Simulation summary

At the r²SCAN level, a GaSi3 gate electrode on amorphous zirconia (remark: a learned potential made the glass; this method failed a lab check: effective work function on HfO₂) shows an EWF of 3.79 eV. According to r2SCAN+rVV10, Pnma Na2S5(011) on Pna21 CdP2(100) has a work of separation (WoS) of 0.292 J/m^2, a minimum distance across the interface d_min of 2.71 angstrom and an interface dipole potential of -1.15 eV. According to r2SCAN+rVV10, the interface between barium (110) and Ga-ended 211 MAX-type Ti2GaC (0001) has an interfacial cleavage energy of 1.85 J/m^2, a work of adhesion (capped at twice the metal surface energy) of 0.798 J/m^2, a contact angle θ of 0 ° and a vertical distance across the interface of 2.26 angstrom. At the r2SCAN+rVV10 level, I-42d silver aluminum sulfide (101) grown on F-43m indium arsenide (110) shows a work of separation (WoS) of 0.753 J/m^2, a minimum distance across the interface d_min of 2.47 angstrom and an interface dipole potential of 0.505 eV. According to r2SCAN+rVV10, P21/c hafnium oxide (11-1) grown on P42/mnm tin dioxide (110) has a work of separation (WoS) of 2.37 J/m^2, a minimum distance across the interface d_min of 2.04 angstrom and an interface dipole potential of -0.729 eV. At the r2SCAN+rVV10 with HSE06 band edges level, the Pm-3m K3OI (100)/R-3c alumina (11-23) heterointerface shows a ΔEv (film relative to the substrate) of 1.85 eV and a ΔEc (film relative to the substrate) of -3.99 eV. According to r2SCAN with HSE06 band edges, an yttrium arsenide contact to silicon (100) (remark: this method failed a lab check: a barrier's change between two nitrides or other such compounds on Si or Ge) has an electron Schottky barrier of 0.220 eV and a hole Schottky barrier of 0.899 eV. According to HSE06 with spin-orbit coupling where it matters, over all directions, SrCa2O3 (P-3m1) has an electron band mass of 0.55 m_e. At the r2SCAN+rVV10 with HSE06 band edges level, Fm-3m platinum (100) deposited on Ia-3 lutetium oxide (100) (remark: this method failed a lab check: a barrier's change between two metals on one substrate) shows an electron Schottky barrier of 2.86 eV and a hole Schottky barrier of 2.85 eV. At the r2SCAN+rVV10 with HSE06 band edges level, Ia-3 Lu2O3(100) on Pmc21 ScAlN2(010) [wurtzite (10-10)] shows a ΔEv (film relative to the substrate) of -1.17 eV and a ΔEc (film relative to the substrate) of 0.338 eV. At the r2SCAN+rVV10 with HSE06 band edges level, monolayer WTeS stacked on monolayer phosphorene (remark: this method failed a lab check: barrier for holes) shows a ΔEv (bottom layer relative to the top layer) of 0.638 eV. According to r2SCAN+rVV10, C2/c NdNbO4(110) on Fd-3m Si(111), fit 2 has a minimum distance across the interface d_min of 1.66 angstrom. At the r2SCAN+rVV10 with HSE06 band edges level, the C2/c yttrium oxyorthogermanate (20-1)/P63/mmc molybdenum ditelluride (0001) heterointerface, coincidence cell 2 shows a ΔEv (film relative to the substrate) of -2.23 eV and a ΔEc (film relative to the substrate) of 2.42 eV. According to r2SCAN+rVV10, Au(111) on ZrO2(101) (tetragonal zirconia structure) (remark: this method failed a lab check: a work of adhesion's change between two substrates) has an interfacial cleavage energy of 0.630 J/m^2 and a work of adhesion (capped at twice the metal surface energy) of 0.626 J/m^2. According to r2SCAN with HSE06 band edges, a nickel monosilicide contact to zinc telluride (001) (remark: this method failed a lab check: a barrier's change between two contacts on one III–V crystal; this method failed a lab check: a barrier's change between two nitrides or other such compounds on Si or Ge) has an electron Schottky barrier of 1.31 eV and a hole Schottky barrier of 0.646 eV. At the r²SCAN level, Zr2CuAl5 (Pbam) shows a D_calc of 4.77 g/cm³, a decomposition energy ΔEd (compound minus competing phases) of 1 meV/atom, an E_coh per atom of 4.68 eV atom⁻¹ and a density of states at the Fermi level of 0.26 per eV per atom. At the r²SCAN level, La2Pd4Ge3As(1 0 3) surface (P4mm) shows a specific surface energy of 1.0 J/m^2. According to r2SCAN+rVV10, P-6m2 zirconium monotelluride (10-10) grown on Fm-3m yttrium monoselenide (100) has a work of separation (WoS) of 0.762 J/m^2, a minimum distance across the interface d_min of 3.16 angstrom and a contact potential difference of 1.88 eV. At the HSE06 with spin–orbit coupling level, InP0.5625Sb0.4375/In0.125Al0.875As0.1875Sb0.8125 on In0.125Al0.875Sb(001) shows a ΔEc (second layer relative to the first layer) of 0.853 eV, a ΔEv (first layer relative to the second layer) of 0.0256 eV, a calculated Eg(first layer) of 0.455 eV and a calculated Eg(second layer) of 1.33 eV. At the r²SCAN level, CaPdCu4 (Cmmm) shows a V/N of 15 Å^3/atom. According to r2SCAN+rVV10, Im-3m Nb(100) on P42/nmc ZrO2(001) has a minimum distance across the interface d_min of 2.02 angstrom and an interface dipole potential of -0.610 eV. At the r2SCAN+rVV10 level, indium (101)/ML gallium selenide shows a rigid work of separation of 0.321 J/m^2, an out-of-plane spacing between the 2D layer and the electrode of 3.36 angstrom, a WF of the contact of 3.91 eV and a vacuum-level shift ΔE_vac upon sheet adsorption of 0.0310 eV. At the r2SCAN+rVV10 level, R-3m Bi4Se3 (0001) grown on P21 HZO (001) [ferroelectric hafnia (100)] shows a minimum distance across the interface d_min of 3.08 angstrom and an interface dipole potential of -0.347 eV. At the r2SCAN+rVV10 with HSE06 band edges level, the P21/c arsenic triselenide (010)/F-43m gallium antimonide (110) heterointerface shows a ΔEv (film relative to the substrate) of -1.12 eV and a ΔEc (film relative to the substrate) of 0.233 eV.